Q: What does r2SCAN with a full core hole give for an O atom (neighbours Ga at 1.84 Å (which has 4 O), Zn at 1.87 Å (3 O), Zn at 1.94 Å (4 O); 2.41 Å from the defect) at an O vacancy (charge +2; the missing O was bonded to 1 Ga and 3 Zn; nearest metals Zn at 2.1 Å, Zn at 2.2 Å, Zn at 2.3 Å, Ga at 2.4 Å and Zn at 3.5 Å) in amorphous Ga-Zn-O with Ga:Zn = 1:5 (remark: such values missed their lab check; a learned potential made the glass; includes a lasting rearrangement of the glass)?
A: The shift in the O K-edge absorption threshold with respect to the same atom without the defect is -0.16 eV and the O K-edge XANES centroid shift (same atom, with defect minus without) is 0.02 eV.

Q: What does r2SCAN with a full core hole give for an O atom (of a hydroxyl; neighbours Ga at 1.88 Å (which has 4 O), Zn at 2.07 Å (5 O); H at 0.969 Å; 0.97 Å from the defect) at interstitial H (charge +1; as a hydroxyl; nearest metals Ga at 2.4 Å, Zn at 2.5 Å, Ga at 2.8 Å, Zn at 2.9 Å and Ga at 3.1 Å) in amorphous In-Ga-Zn oxide (In:Ga:Zn = 3:2:1) (remark: such values missed their lab check; a learned potential made the glass)?
A: The shift in the O K-edge absorption threshold with respect to the same atom without the defect is 1.19 eV and the O K-edge XANES centroid shift (same atom, with defect minus without) is 0.51 eV.

Q: What does LAK with a full core hole on r2SCAN geometries give for an O atom (neighbours Ga at 1.83 Å (which has 4 O), Ga at 1.89 Å (4 O), Zn at 2.18 Å (5 O), In at 2.50 Å (6 O); 3.86 Å from the defect) at an O vacancy (charge +2; the missing O was bonded to 3 Ga; nearest metals Ga at 1.9 Å, Ga at 2.1 Å, Ga at 2.4 Å, Ga at 3.3 Å and Ga at 3.3 Å) in amorphous In-Ga-Zn oxide (In:Ga:Zn = 1:3:2) (remark: such values missed their lab check; a learned potential made the glass; includes a lasting rearrangement of the glass)?
A: The shift in the O K-edge absorption threshold with respect to the same atom without the defect is -0.11 eV and the O K-edge XANES centroid shift (same atom, with defect minus without) is -0.46 eV.

Q: What does r2SCAN with half a core hole give for an O atom (neighbours Ga at 1.84 Å (which has 4 O), Ga at 1.91 Å (4 O), Ga at 1.94 Å (3 O); 2.43 Å from the defect) at an O vacancy (charge 0; the missing O was bonded to 2 In and 1 Ga; nearest metals Ga at 1.4 Å, In at 2.1 Å, In at 2.5 Å, Ga at 2.9 Å and Ga at 3.3 Å) in amorphous In-Ga-O with In:Ga = 1:2 (remark: such values missed their lab check; a learned potential made the glass)?
A: The shift in the O K-edge absorption threshold with respect to the same atom without the defect is 0.19 eV and the O K-edge XANES centroid shift (same atom, with defect minus without) is -0.25 eV.

Task: estimate the LAK with a full core hole on r2SCAN geometries result for an O atom (neighbours Ga at 1.83 Å (which has 4 O), Ga at 1.93 Å (5 O), Ga at 1.99 Å (5 O); 2.71 Å from the defect) at an O vacancy (charge +2; the missing O was bonded to 1 In and 2 Ga; nearest metals In at 2.0 Å, Ga at 2.7 Å, Ga at 3.0 Å, Ga at 3.2 Å and Ga at 3.7 Å) in a-InGaZnO4 (low density, 4.75 g/cc) (remark: such values missed their lab check; a learned potential made the glass; includes a lasting rearrangement of the glass).
Answer: shift in the O K-edge absorption threshold with respect to the same atom without the defect -0.67 eV and O K-edge XANES centroid shift (same atom, with defect minus without) 0.13 eV

Task: estimate the LAK with a full core hole on r2SCAN geometries result for an O atom (neighbours Ga at 1.81 Å (which has 4 O), In at 2.13 Å (5 O), In at 2.15 Å (7 O); 2.25 Å from the defect) at an O vacancy (charge +2; the missing O was bonded to 2 In and 2 Ga; nearest metals Ga at 2.2 Å, In at 2.6 Å, In at 2.7 Å, Ga at 2.7 Å and Ga at 3.4 Å) in amorphous In-Ga-O with In:Ga = 2:1 (remark: such values missed their lab check; a learned potential made the glass).
Answer: shift in the O K-edge absorption threshold with respect to the same atom without the defect -0.06 eV and O K-edge XANES centroid shift (same atom, with defect minus without) -0.49 eV

Task: estimate the r2SCAN with a full core hole result for an O atom (neighbours Ga at 1.90 Å (which has 4 O), Ga at 1.91 Å (4 O), Ga at 1.93 Å (4 O); 2.78 Å from the defect) at an O vacancy (charge 0; the missing O was bonded to 2 Ga and 1 Zn; nearest metals Ga at 1.7 Å, Zn at 1.7 Å, Ga at 2.4 Å, Ga at 3.2 Å and Ga at 3.5 Å) in amorphous Ga-Zn-O with Ga:Zn = 2:1 (remark: such values missed their lab check; a learned potential made the glass).
Answer: shift in the O K-edge absorption threshold with respect to the same atom without the defect 0.01 eV and O K-edge XANES centroid shift (same atom, with defect minus without) -0.20 eV

Q: What does r2SCAN with half a core hole give for an O atom (of a hydroxyl; neighbours Zn at 2.14 Å (which has 5 O), In at 2.17 Å (6 O), In at 2.22 Å (6 O); H at 0.980 Å; 0.98 Å from the defect) at interstitial H (charge +1; as a hydroxyl; nearest metals In at 2.6 Å, In at 2.6 Å, Zn at 2.7 Å, Zn at 2.8 Å and Zn at 3.0 Å) in amorphous In-Zn-O with In:Zn = 2:1 (remark: such values missed their lab check; a learned potential made the glass; includes a lasting rearrangement of the glass)?
A: The shift in the O K-edge absorption threshold with respect to the same atom without the defect is 2.04 eV and the O K-edge XANES centroid shift (same atom, with defect minus without) is 1.33 eV.

Task: estimate the LAK with a full core hole on r2SCAN geometries result for an O atom (neighbours Ga at 1.96 Å (which has 4 O), Ga at 1.98 Å (4 O), Zn at 1.98 Å (4 O), Zn at 2.24 Å (4 O); 2.81 Å from the defect) at an O vacancy (charge +2; the missing O was bonded to 2 Ga and 2 Zn; nearest metals Zn at 2.1 Å, Ga at 2.5 Å, Zn at 2.5 Å, Ga at 3.3 Å and Ga at 3.3 Å) in a-InGaZnO (In:Ga:Zn = 1:3:6) (remark: such values missed their lab check; a learned potential made the glass; includes a lasting rearrangement of the glass).
Answer: shift in the O K-edge absorption threshold with respect to the same atom without the defect 0.17 eV and O K-edge XANES centroid shift (same atom, with defect minus without) -0.23 eV

Q: What does LAK with a full core hole on r2SCAN geometries give for an O atom (of a hydroxyl; neighbours Zn at 2.07 Å (which has 4 O), Zn at 2.07 Å (4 O), Zn at 2.07 Å (4 O); H at 0.987 Å; 0.99 Å from the defect) at interstitial H (charge +1; as a hydroxyl; nearest metals Zn at 2.3 Å, Zn at 2.3 Å, Zn at 2.6 Å, Zn at 2.9 Å and In at 3.0 Å) in amorphous In-Zn oxide (In:Zn = 1:1) (remark: such values missed their lab check; a learned potential made the glass)?
A: The shift in the O K-edge absorption threshold with respect to the same atom without the defect is 1.85 eV and the O K-edge XANES centroid shift (same atom, with defect minus without) is 0.96 eV.

Task: estimate the LAK with a full core hole on r2SCAN geometries result for an O atom (neighbours Zn at 1.92 Å (which has 4 O), Zn at 1.94 Å (3 O), Zn at 2.05 Å (4 O), In at 2.14 Å (6 O); 2.52 Å from the defect) at an O vacancy (charge 0; the missing O was bonded to 2 In and 2 Zn; nearest metals Zn at 1.7 Å, In at 1.8 Å, In at 2.1 Å, Zn at 2.9 Å and Zn at 3.5 Å) in amorphous In-Zn oxide (In:Zn = 1:2) (remark: such values missed their lab check; a learned potential made the glass; it may ionize in a larger cell).
Answer: shift in the O K-edge absorption threshold with respect to the same atom without the defect -0.26 eV and O K-edge XANES centroid shift (same atom, with defect minus without) -0.23 eV

Task: estimate the r2SCAN with a full core hole result for an O atom (of a hydroxyl; neighbours Ga at 1.90 Å (which has 4 O), Ga at 2.24 Å (5 O), Zn at 2.28 Å (4 O); H at 0.979 Å; 0.98 Å from the defect) at interstitial H (charge +1; as a hydroxyl; nearest metals Ga at 2.4 Å, Zn at 2.5 Å, Zn at 2.5 Å, Zn at 2.7 Å and Zn at 2.7 Å) in amorphous Ga-Zn-O with Ga:Zn = 1:2 (remark: such values missed their lab check; a learned potential made the glass; includes a lasting rearrangement of the glass).
Answer: shift in the O K-edge absorption threshold with respect to the same atom without the defect 1.66 eV and O K-edge XANES centroid shift (same atom, with defect minus without) 0.91 eV

Q: What does r2SCAN with half a core hole give for an O atom (neighbours Ga at 1.87 Å (which has 4 O), Ga at 1.92 Å (4 O), Ga at 1.92 Å (4 O); 2.08 Å from the defect) at an O vacancy (charge +2; the missing O was bonded to 4 Ga; nearest metals Ga at 2.0 Å, Ga at 2.1 Å, Ga at 2.3 Å, Ga at 2.4 Å and Ga at 3.6 Å) in amorphous Ga-Zn-O with Ga:Zn = 5:1 (remark: such values missed their lab check; a learned potential made the glass)?
A: The shift in the O K-edge absorption threshold with respect to the same atom without the defect is 0.23 eV and the O K-edge XANES centroid shift (same atom, with defect minus without) is -0.42 eV.

Q: What does LAK with a full core hole on r2SCAN geometries give for an O atom (neighbours In at 2.07 Å (which has 5 O), In at 2.14 Å (4 O), In at 2.20 Å (6 O); 2.36 Å from the defect) at an O vacancy (charge +2; the missing O was bonded to 4 In; nearest metals In at 2.2 Å, In at 2.5 Å, In at 2.5 Å, In at 2.6 Å and In at 3.1 Å) in amorphous In-Ga-Zn oxide (In:Ga:Zn = 4:1:1) (remark: such values missed their lab check; a learned potential made the glass)?
A: The shift in the O K-edge absorption threshold with respect to the same atom without the defect is -0.21 eV and the O K-edge XANES centroid shift (same atom, with defect minus without) is 0.14 eV.

Task: estimate the r2SCAN with a full core hole result for an O atom (neighbours Ga at 1.84 Å (which has 4 O), Ga at 1.98 Å (3 O), In at 2.22 Å (6 O); 3.14 Å from the defect) at an O vacancy (charge 0; the missing O was bonded to 1 In and 2 Ga; nearest metals In at 1.8 Å, Ga at 1.8 Å, Ga at 3.0 Å, Ga at 3.1 Å and Ga at 3.5 Å) in amorphous In-Ga oxide (In:Ga = 1:5) (remark: such values missed their lab check; a learned potential made the glass).
Answer: shift in the O K-edge absorption threshold with respect to the same atom without the defect -0.71 eV and O K-edge XANES centroid shift (same atom, with defect minus without) 0.03 eV

Task: estimate the LAK with a full core hole on r2SCAN geometries result for an O atom (neighbours Ga at 1.90 Å (which has 4 O), Ga at 1.99 Å (5 O), In at 2.14 Å (6 O), In at 2.60 Å (5 O); 2.51 Å from the defect) at an O vacancy (charge 0; the missing O was bonded to 1 In and 2 Ga; nearest metals Ga at 1.3 Å, In at 1.9 Å, Ga at 2.0 Å, Zn at 3.3 Å and Ga at 3.4 Å) in a-InGaZnO (In:Ga:Zn = 1:4:1) (remark: such values missed their lab check; a learned potential made the glass).
Answer: shift in the O K-edge absorption threshold with respect to the same atom without the defect -0.59 eV and O K-edge XANES centroid shift (same atom, with defect minus without) -0.11 eV

Q: What does LAK with a full core hole on r2SCAN geometries give for an O atom (neighbours Zn at 1.96 Å (which has 4 O), In at 2.11 Å (5 O), In at 2.23 Å (6 O), In at 2.46 Å (5 O); 2.14 Å from the defect) at an O vacancy (charge +2; the missing O was bonded to 2 In and 1 Ga; nearest metals In at 1.7 Å, Ga at 2.1 Å, In at 2.5 Å, Ga at 2.8 Å and Zn at 3.0 Å) in amorphous In-Ga-Zn oxide (In:Ga:Zn = 2:3:1) (remark: such values missed their lab check; a learned potential made the glass; includes a lasting rearrangement of the glass)?
A: The shift in the O K-edge absorption threshold with respect to the same atom without the defect is -0.06 eV and the O K-edge XANES centroid shift (same atom, with defect minus without) is -0.38 eV.

Task: estimate the r2SCAN with a full core hole result for an O atom (of a hydroxyl; neighbours In at 2.23 Å (which has 6 O), In at 2.30 Å (6 O), In at 2.48 Å (6 O); H at 0.974 Å; 0.97 Å from the defect) at interstitial H (charge +1; as a hydroxyl; nearest metals In at 2.6 Å, Zn at 2.7 Å, In at 2.8 Å, In at 2.8 Å and Ga at 2.9 Å) in a-InGaZnO (In:Ga:Zn = 5:1:6) (remark: such values missed their lab check; a learned potential made the glass).
Answer: shift in the O K-edge absorption threshold with respect to the same atom without the defect 2.02 eV and O K-edge XANES centroid shift (same atom, with defect minus without) 0.84 eV

Task: estimate the r2SCAN with a full core hole result for an O atom (neighbours Zn at 1.95 Å (which has 4 O), In at 2.10 Å (5 O), In at 2.20 Å (5 O), In at 2.37 Å (6 O); 1.8 Å from the defect) at an O vacancy (charge +2; the missing O was bonded to 2 In and 2 Zn; nearest metals Zn at 1.8 Å, Zn at 2.0 Å, In at 2.4 Å, In at 2.4 Å and Ga at 3.1 Å) in amorphous In-Ga-Zn oxide (In:Ga:Zn = 5:1:3) (remark: such values missed their lab check; a learned potential made the glass; includes a lasting rearrangement of the glass).
Answer: shift in the O K-edge absorption threshold with respect to the same atom without the defect 0.21 eV and O K-edge XANES centroid shift (same atom, with defect minus without) 0.08 eV

Task: estimate the r2SCAN with half a core hole result for an O atom (neighbours Ga at 1.89 Å (which has 4 O), Ga at 1.97 Å (4 O), In at 2.23 Å (6 O), In at 2.43 Å (5 O); 3.97 Å from the defect) at an O vacancy (charge +2; the missing O was bonded to 2 In and 2 Ga; nearest metals Ga at 2.0 Å, Ga at 2.1 Å, In at 2.6 Å, In at 2.7 Å and In at 3.6 Å) in amorphous In-Ga oxide (In:Ga = 3:1) (remark: such values missed their lab check; a learned potential made the glass).
Answer: shift in the O K-edge absorption threshold with respect to the same atom without the defect 0.22 eV and O K-edge XANES centroid shift (same atom, with defect minus without) -0.16 eV

Q: What does r2SCAN with half a core hole give for an O atom (of a hydroxyl; neighbours Ga at 1.90 Å (which has 4 O), Zn at 2.07 Å (5 O); H at 0.978 Å; 0.98 Å from the defect) at interstitial H (charge +1; as a hydroxyl; nearest metals Ga at 2.4 Å, Zn at 2.6 Å, Zn at 2.8 Å, Ga at 2.8 Å and In at 3.0 Å) in a-InGaZnO (In:Ga:Zn = 1:1:2) (remark: such values missed their lab check; a learned potential made the glass)?
A: The shift in the O K-edge absorption threshold with respect to the same atom without the defect is 2.36 eV and the O K-edge XANES centroid shift (same atom, with defect minus without) is 1.26 eV.

Task: estimate the r2SCAN with half a core hole result for an O atom (neighbours Ga at 1.80 Å (which has 4 O), Ga at 1.97 Å (5 O), Zn at 2.03 Å (4 O), Zn at 2.49 Å (5 O); 2.17 Å from the defect) at an O vacancy (charge +2; the missing O was bonded to 2 Ga and 2 Zn; nearest metals Ga at 2.1 Å, Zn at 2.2 Å, Zn at 2.5 Å, Ga at 2.6 Å and Ga at 3.4 Å) in a-InGaZnO (In:Ga:Zn = 1:2:1) (remark: such values missed their lab check; a learned potential made the glass).
Answer: shift in the O K-edge absorption threshold with respect to the same atom without the defect -0.47 eV and O K-edge XANES centroid shift (same atom, with defect minus without) -0.78 eV

Q: What does r2SCAN with half a core hole give for an O atom (neighbours Ga at 1.88 Å (which has 4 O), In at 2.08 Å (5 O), Zn at 2.16 Å (4 O), In at 2.28 Å (6 O); 2.06 Å from the defect) at an O vacancy (charge +2; the missing O was bonded to 1 In, 1 Ga and 1 Zn; nearest metals Zn at 1.8 Å, Ga at 2.0 Å, In at 2.6 Å, In at 3.3 Å and In at 3.4 Å) in amorphous In-Ga-Zn oxide (In:Ga:Zn = 3:1:2) (remark: such values missed their lab check; a learned potential made the glass; the structure isn't a minimum in HSE06)?
A: The shift in the O K-edge absorption threshold with respect to the same atom without the defect is -0.15 eV and the O K-edge XANES centroid shift (same atom, with defect minus without) is -0.43 eV.

Task: estimate the LAK with a full core hole on r2SCAN geometries result for an O atom (neighbours Zn at 1.85 Å (which has 3 O), Zn at 1.93 Å (4 O), In at 2.07 Å (5 O); 3.37 Å from the defect) at an O vacancy (charge +2; the missing O was bonded to 1 Ga and 3 Zn; nearest metals Zn at 2.3 Å, Zn at 2.4 Å, Zn at 2.6 Å, Ga at 3.0 Å and Zn at 3.4 Å) in a-InGaZnO (In:Ga:Zn = 2:1:3) (remark: such values missed their lab check; a learned potential made the glass).
Answer: shift in the O K-edge absorption threshold with respect to the same atom without the defect 0.04 eV and O K-edge XANES centroid shift (same atom, with defect minus without) 0.04 eV